According to optB86b-vdW on r2SCAN geometries, Cr diffusing by the vacancy mechanism in N1 Ti2 in P4₂/mnm (substitutional on the Ti site, paired with V_Ti) (remark: the same calculation in r2SCAN missed its lab check) has an activation energy of diffusion at a fixed vacancy concentration of 2.35 eV.
At the r²SCAN level, Cd migration by the vacancy mechanism in MoP in P-6m2 (on P's site, paired with a vacancy of P) (remark: this method missed its lab check) shows an activation energy of diffusion at a fixed vacancy concentration of 1.78 eV.
According to RPBE on r2SCAN geometries, Ti diffusing by the vacancy mechanism in N1 V1 in P6̄m2 (on the V sublattice, in a pair with one V vacancy) (remark: the same calculation in r2SCAN missed its lab check) has an activation energy of diffusion at a fixed vacancy concentration of 2.12 eV.
At the r²SCAN level, Sc diffusing by the vacancy mechanism in C1 Zr1 in Fm3̄m (substitutional on the Zr site, paired with V_Zr) (remark: this method missed its lab check; a lower path may be missing) shows an activation energy of diffusion at a fixed vacancy concentration of 4.69 eV.
According to optB86b-vdW on r2SCAN geometries, Hf diffusing by the vacancy mechanism in N1 Ta1 in P6̄m2 (substitutional on the Ta site, paired with V_Ta) (remark: the same calculation in r2SCAN missed its lab check) has an activation energy of diffusion at a fixed vacancy concentration of 3.51 eV.
At the PBEsol on r2SCAN geometries level, W diffusing by the vacancy mechanism in Al1 Rh1 in Pm3̄m (substitutional on the Al site, paired with V_Al) (remark: the same calculation in r2SCAN missed its lab check) shows an activation energy of diffusion at a fixed vacancy concentration of 3.27 eV.
According to optB86b-vdW on r2SCAN geometries, Sc diffusing by the vacancy mechanism in C1 Ti1 in Fm3̄m (substitutional on the Ti site, paired with V_Ti) (remark: the same calculation in r2SCAN missed its lab check; an upper bound; a lower path may be missing) has an activation energy of diffusion at a fixed vacancy concentration of 5.60 eV.
According to RPBE on r2SCAN geometries, Be migration by the vacancy mechanism in Pd2Si in P-62m (on Pd's site, paired with a vacancy of Pd) (remark: the same calculation in r2SCAN missed its lab check; the whole cell distorts, so it may depend on the cell's size) has an activation energy of diffusion at a fixed vacancy concentration of 0.76 eV.
At the RPBE on r2SCAN geometries level, K migration by the vacancy mechanism in IrO2 in P42/mnm (on Ir's site, paired with a vacancy of Ir) (remark: the same calculation in r2SCAN missed its lab check; a structure wasn't relaxed in its final electronic state; an upper bound) shows an activation energy of diffusion at a fixed vacancy concentration of 3.52 eV.
At the optB86b-vdW on r2SCAN geometries level, Hf diffusing by the vacancy mechanism in B2 Ta1 in P6/mmm (substitutional on the Ta site, paired with V_Ta) (remark: the same calculation in r2SCAN missed its lab check) shows an activation energy of diffusion at a fixed vacancy concentration of 6.36 eV.
According to PBEsol on r2SCAN geometries, La diffusing by the vacancy mechanism in N1 Ta2 in P3̄1m (substitutional on the Ta site, paired with V_Ta) (remark: the same calculation in r2SCAN missed its lab check) has an activation energy of diffusion at a fixed vacancy concentration of 3.33 eV.
According to RPBE on r2SCAN geometries, In diffusing by the vacancy mechanism in Al1 Mo3 in Pm3̄n (substitutional on the Mo site, paired with V_Mo) (remark: the same calculation in r2SCAN missed its lab check; an upper bound) has an activation energy of diffusion at a fixed vacancy concentration of 2.29 eV.